transition-state theory on rev-vdW-DF2//r2SCAN+rVV10 run on methylated amorphous SiO2 with 2.8 × 10¹⁴ Si-CH3/cm² and 1.4 × 10¹⁴ OH/cm² (SiOCH model), acetylacetone (enol) adsorbed, 1.45 nm² cell, gas at 10 Pa (remark: not checked against measurements; one patch of a glass that a learned potential made; the slab may have a lower form) finished: log10 of the equilibrium fractional coverage by the intact molecule, ignoring reactions (250 °C) = -6.6
B3LYP-D4/C-PCM with no outer waters run on aqueous [Ru(NH2OH)2(H2O)4]²⁺, octahedral, singlet, ligand bound by 2 amine N, protonated at O on N ×2; ligand, in any protonation state: hydroxylamine finished: shortest bond length from Ru to the ligand's amine N = 2.060 Å, longest bond length from Ru to the ligand's amine N = 2.068 Å, shortest bond length from Ru to water = 2.137 Å, longest bond length from Ru to water = 2.177 Å
rev-vdW-DF2 run on adsorbed Ti(HBr)(NH2)Br on N/Ti-terminated TiN(100) (remark: some starts fell apart, so it may be short-lived) finished: Ti-N bond length within the adsorbate = 2.03 Å, N-H bond length within the adsorbate = 1.02 Å
r²SCAN run on In-Zn-O in the amorphous phase (In:Zn at. ratio 1:5), O atom (bonded to 4 Zn; 2.62 Å from the defect) at an O vacancy (charge +2; the missing O was bonded to 4 Zn; nearest metals Zn at 1.7 Å, Zn at 2.1 Å, Zn at 2.9 Å, Zn at 2.9 Å and Zn at 3.0 Å) (remark: such values missed their lab check; a learned potential made the glass) finished: quadrupole coupling C_Q of ¹⁷O = -1.77 MHz, field-gradient asymmetry η = 0.72
GGA-PBEsol run on Ge-doped rutile TiO2 (1 Ge replacing Ti in 8 formula units), (001) film at 0% biaxial strain, space group C2/m (remark: not checked against measurements) finished: lowest zone-center optical phonon (24-atom cell, no LO-TO splitting) = 55 cm-1, highest zone-center optical phonon (24-atom cell, no LO-TO splitting) = 799 cm-1
rev-vdW-DF2//r2SCAN+rVV10 run on silicon (100)-(2×1) with a single fluorine on each dimer atom, etch step (*Ge)SiF3 + *Ge-F → *Ge + *Ge + SiF4(g) (SiF4 leaving, with a neighbour's F; once the site has reacted with 2 F2; Ge in place of two of the site's Si neighbours), 1.18 nm² cell (remark: not checked against measurements) finished: reaction energy (to the adsorbed products, before desorption) = -0.74 eV
transition-state theory on r2SCAN+rVV10 run on bare Mo(110) surface, reaction AlEt3 → AlEt2* + Et* (AlEt3 = triethylaluminium) at a full inhibitor layer of aniline (bound by aniline → C6H6N* + ½ H2; 2.6 per nm²), 1.54 nm² cell, gas at 10 Pa (remark: not checked against measurements; an upper limit; from a constrained structure, not a true saddle; the final products' energy is unknown; the inhibitors move aside, over an unknown barrier; the true top may be higher; with estimated vibrations) finished: log10 of the net rate per site in s⁻¹, ignoring competing reactions (150 °C) = -23.5, log10 of the net rate per site in s⁻¹, ignoring competing reactions (250 °C) = -19.5, log10 of the net rate per site in s⁻¹, ignoring competing reactions (350 °C) = -16.8
rev-vdW-DF2//r2SCAN+rVV10 run on F2 adsorbed on the clean Cu2O(111) surface, coverage 0.81 per nm², reacted: split into 2 × F (on Cu), 1 F-F bond opened (remark: not checked against measurements; its spin isn't that in which it was relaxed; the gap nearly closes, so it's sensitive to the cell and method; distant slab atoms move, so it may depend on the cell's size; the surface is metastable, as it has a lower form) finished: reactive adsorption energy from the gas (negative if exothermic) = -5.79 eV